[dielectric-dependent r2SCAN hybrid on r2SCAN geometries] cubic GaAs (No. 216), O_i at the Ga-terminated core of the Lomer dislocation, Burgers vector 1/2⟨110⟩, line along ⟨110⟩, glide plane (001), core structure: 5/7 ring, one defect per 16.0 Å of line (remark: the same calculation in r2SCAN missed its lab check in Si; may be much too strong, as the cell's other dislocations add to the shear; the crystal between the cell's cores is strongly sheared): binding energy to the dislocation in charge state 0 (positive = attractive) = 1.66 eV
[RPBE on PBEsol geometries] cubic W (No. 229), W-site S at an edge dislocation with b ∥ ⟨100⟩, ⟨100⟩(011) slip system, dislocation line along ⟨011⟩, one defect every 8.9 Å along the dislocation (remark: the same calculation in r2SCAN missed its lab check): defect–dislocation binding energy, positive for attraction = 2.82 eV